Computed values

With GFN1-xTB (tight binding), we obtain for a two-dimensional structure of WSe2 (tungsten selenide) (-0.5% biaxial strain in its plane) a hole mass (harmonic mean over directions) of 0.818 m_e, an energy relative to the unstrained cell of 0.609 meV/atom and a mean in-plane stress, positive in tension of -0.632 N/m.
Calculations on Zn4SnSiO8 (C2/m) with PBEsol (remark: doubtful) yield a hole mass (harmonic mean over directions) of 1.488 m_e.
With r2SCAN+D3(BJ), we obtain for phenacite-type Ge3N4 (+1% biaxial strain in the (0001) plane) (remark: doubtful) a hole mass (harmonic mean over directions) of 3.888 m_e.
Calculations on In3GaSe3S (P3m1) with r2SCAN yield a hole mass (harmonic mean over directions) of 0.239 m_e.
Calculations on h-BN (+1.6% uniaxial strain along [1-100]) with r2SCAN (remark: doubtful) yield a hole mass (harmonic mean over directions) of 1.032 m_e.
With PBE+D3(BJ), we obtain for In3GaTeSe3 (Pm) (-2.25% biaxial strain in the (001) plane) a hole mass (harmonic mean over directions) of 0.181 m_e, an energy relative to the unstrained cell of 7.389 meV/atom and a mean in-plane stress, positive in tension of -1.821 GPa.
Calculations on Ba2LaNbO6 (barium lanthanum niobium oxide) (C2/m) (-0.75% biaxial strain in the (010) plane) with PBEsol (remark: doubtful) yield a hole mass (harmonic mean over directions) of 1.383 m_e.
With LDA, we obtain for Ga5P2As3 (I-4m2) a hole mass (harmonic mean over directions) of 0.135 m_e.
With PBE, we obtain for KO3Br (R3m) (-2% biaxial strain in the (0001) plane) a hole mass (harmonic mean over directions) of 1.621 m_e, an energy relative to the unstrained cell of 2.237 meV/atom and a mean in-plane stress, positive in tension of -0.840 GPa.
With PBEsol, we obtain for BaPbZr2O6 (Pmm2) (+1.6% uniaxial strain along [001], other dimensions held) (remark: doubtful) a hole mass (harmonic mean over directions) of 1.778 m_e.
With PBE, we obtain for Pb2AsNbO6 (Amm2) (remark: doubtful) a hole mass (harmonic mean over directions) of 0.510 m_e.
With PBE, we obtain for Al4AsSb3 (R3m) a hole mass (harmonic mean over directions) of 0.170 m_e, a shear modulus (Hill average) of 31.53 GPa, a Young's modulus (Hill average) of 78.77 GPa, an elastic constant C11 of 98.72 GPa and an elastic constant C12 of 30.99 GPa.
With PBEsol, we obtain for Cd3SiO5 (P4/nmm) (+0.5% biaxial strain in the (001) plane) (remark: doubtful) a hole mass (harmonic mean over directions) of 1.125 m_e.
Calculations on cristobalite-type AlPO4 (I-4) with r2SCAN yield a hole mass (harmonic mean over directions) of 4.394 m_e, a shear modulus (Hill average) of 22.91 GPa, a Young's modulus (Hill average) of 50.59 GPa, an elastic constant C11 of 68.79 GPa and an elastic constant C12 of -28.34 GPa. Measurements on AlPO4 (berlinite, P3121) find a shear modulus of 33 GPa (298 K, isotropic average, constant electric field).
With PBE, we obtain for K2NaGaP2 (potassium sodium gallium phosphide) (Ibam) (+3% uniaxial strain along [010]) (remark: doubtful) a hole mass (harmonic mean over directions) of 0.518 m_e.
With PBEsol, we obtain for GeSi5N8 (Pm) (+2.4% biaxial strain in the (010) plane, other dimensions held) (remark: doubtful) a hole mass (harmonic mean over directions) of 1.297 m_e and an energy relative to the unstrained cell of 20.17 meV/atom.
With PBEsol, we obtain for Mg2CdO3 (Immm) (+3% biaxial strain in the (001) plane) a hole mass (harmonic mean over directions) of 1.166 m_e, an energy relative to the unstrained cell of 16.80 meV/atom and a mean in-plane stress, positive in tension of 8.293 GPa.
Calculations on ScPdSb (scandium palladium antimonide) (F-43m) (on the lattice of ScNiSb) with revPBE yield a hole mass (harmonic mean over directions) of 0.341 m_e.
With rev-vdW-DF2, we obtain for GaB3N3P (Pmm2) (at 8 GPa) a hole mass (harmonic mean over directions) of 0.591 m_e.
Calculations on 10H-ZnS (+0.8% biaxial strain in the (0001) plane) with r2SCAN yield a hole mass (harmonic mean over directions) of 0.441 m_e, an energy relative to the unstrained cell of 1.130 meV/atom and a mean in-plane stress, positive in tension of 1.321 GPa. In the lab, unstrained ZnS (phase not stated) shows a hole mass of 0.57 m_e (average weighted mass).
With r2SCAN, we obtain for LiCaBr3 (Pm-3m) (remark: doubtful) a hole mass (harmonic mean over directions) of 1.436 m_e.
Calculations on CdS (P63mc) with LDA yield a hole mass (harmonic mean over directions) of 0.268 m_e. Measurements on CdS (phase not stated) find a hole mass of 0.8 m_e (weighted average).
With PBEsol, we obtain for CuPt-ordered InGaP2 (+1.5% uniaxial strain along [0001]) a hole mass (harmonic mean over directions) of 0.151 m_e, an energy relative to the unstrained cell of 1.980 meV/atom and a uniaxial stress, positive in tension of 1.958 GPa.
With GLLB-SC, we obtain for SnSi5Ge6 (P-4m2) (+3.38% shear strain between [110] and [001]) a hole mass (harmonic mean over directions) of 0.134 m_e.